ordered Ba₀.₅Sr₀.₅Pt₅ [P6/mmm], under biaxial strain of +1% in the (0001) plane
functional: DFT-PBEsol
density of states N(E) averaged over approximately EF ± 0.4 eV: 0.767 states/eV per atom

CoNi₉Pt₂ [P4/mmm]
functional: DFT-PBEsol
density of states N(E) averaged over approximately EF ± 0.4 eV: 1.478 states/eV per atom
spin polarisation of the electronic states near the Fermi level: -61.96 %
maximum spin magnetic moment on a single atom: 1.845 Bohr magnetons

HfO₈TiV₂ [C222], under biaxial strain of -0.5% in the (010) plane
functional: DFT-PBEsol
density of states N(E) averaged over approximately EF ± 0.4 eV: 0.427 states/eV per atom
spin polarisation of the electronic states near the Fermi level: 89.29 %
maximum spin magnetic moment on a single atom: 0.958 Bohr magnetons
strain energy: 0.603 meV/atom
mean in-plane stress σ∥ (positive = tensile): -1.504 GPa

Al₅BN₃P₃ [Cm], at 12 gigapascals
functional: DFT (LDA)
density of states N(E) averaged over approximately EF ± 0.4 eV: 0.147 states/eV per atom